According to r²SCAN, boundary diffusion of Sn in fcc Rh along the Σ11 (113)[1-10] symmetric tilt boundary (remark: this method missed its lab check) has a ΔE_seg (reference: most stable solute site in bulk Rh, negative = segregation favored) of -0.29 eV. At the r²SCAN+rVV10 level, the reaction La(THF)2* + 3 Cl* → La vacancy + LaCl3(THF)2(g) at a top La atom (originally bonded to 8 Cl) on LaCl3 (10-10) surface (1.96 nm² cell) (remark: not checked against measurements; a state may be metastable) shows an energy required for desorption of the etch product of 4.30 eV. According to G0W0 from r²SCAN + r²SCAN relaxation energies, a Gd substitutional on Be in wurtzite beryllium oxide (P63mc) (remark: the host's gap may be too narrow; the carriers may be the host's own; not converged with the cell's size; not checked against measurements; 4f levels left out) has a (+/0) charge transition level above the VBM of 8.53 eV. According to PBEsol ΔSCF on r²SCAN+rVV10 geometries, an O atom (in C2H4O2; bonded to C, and to Si of the surface) of reacted acetic acid (inserted into a surface Si-Si bond) on Si(111)-2×2 with adatoms plus rest atoms, clean (coverage 0.65 per nm²) (remark: not checked against measurements; the real surface's full reconstruction is left out; other products may be lower) has an O 1s binding energy shift relative to O bonded to C in gas-phase AcOH of -1.99 eV. At the r²SCAN level, As substituting for Si at the (211) twin boundary in C11b MoSi2 (substituting for Si 3.4 Å from the boundary plane, one solute atom per 0.85 nm²) (remark: not checked against measurements) shows an E_seg relative to a substitutional site in bulk MoSi2 (negative if bound) of 0.07 eV. At the HSE06 ΔSCF on r²SCAN+rVV10 geometries level, a Cl atom (in Cl3HOV; bonded to V; accepting 2 H bonds from O) of the adsorbed product of the step O-H* + VOCl3 → O-VCl3(OH)* on α-cristobalite SiO2(101) slab with single (Q3) silanols at a coverage of 4.9 nm⁻² (coverage 0.61 per nm²) (remark: its lab check passed, but had no case like this; the product may have lower forms) shows a Cl 2p3/2 binding energy (referenced to the vacuum level of the adsorbate-free surface, calibrated to one measured line) of 203.88 eV. At the r²SCAN+rVV10 level, the reaction Zn-O + H2S → Zn-SH + H-O of one molecule with one Zn-O bond in InGaZnO4 in non-crystalline form (at one 1.92 Å bond picked as typical, with the attacked Zn bonded to 4 O, and the leaving O to 1 Ga, 1 Zn and 1 In at angles of 110° and 113° to the bond, at the transition state) (remark: a learned potential made the glass; other bonds change too) shows a net Bader charge of the zinc atom under attack of 1.19 e, a net Bader charge on the departing O of -1.26 e, a partial charge (Bader) on the molecule's S of -0.10 e and an AIM charge on the hydrogen atom being transferred of 0.30 e. According to HISS, a Si dangling bond (backed by one Ge, one O and one Si) with added Cl near the interface of SiO2 on Si0.5Ge0.5(001) strained to Si (0.7 Å into the Si0.5Ge0.5 from interface 2) (remark: one site in one model; the site was built around H, so may be tight; a lower structure may be missing; not checked against measurements) has an E_bind of Cl (isolated-atom reference, positive = stable against loss of the atom), same charge 0 with and without the atom of 2.65 eV, a binding energy relative to an isolated Cl atom (positive if bound) with the Fermi level at the valence band maximum of Si0.5Ge0.5 of 2.44 eV, an E_b vs. free Cl atom (E_F = E_v + E_g/2 in Si0.5Ge0.5, > 0 if bound) of 2.65 eV and a binding energy relative to an isolated Cl atom with the Fermi level at the conduction band minimum of Si0.5Ge0.5 (positive = bound) of 2.65 eV.